First-principles data

Within DFT-PBEsol, RuCoIrPtSi₈ (No. 25) ((001) in-plane biaxial strain of -2.4%) is found to have a distance from Pt to its farthest first-shell neighbor of 2.520 Å.
Pt₂TaSi (No. 26) (ε_[001] = +0.75%, uniaxial) was studied in DFT-PBE, where its distance from Pt to its farthest first-shell neighbor equals 2.993 Å and its average Poisson strain equals -0.161 %.
Within DFT-PBE, Pt₃Cd₃Sn₂ (No. 25) ((001) in-plane biaxial strain of +3%) is found to have a distance from Pt to its farthest first-shell neighbor of 3.083 Å.
ordered PtGe₀.₅Si₀.₅ (No. 31) ((010) in-plane biaxial strain of -0.5%) was studied in DFT-PBEsol, where its distance from Pt to its farthest first-shell neighbor equals 3.083 Å and its (010) out-of-plane strain equals 0.600 %.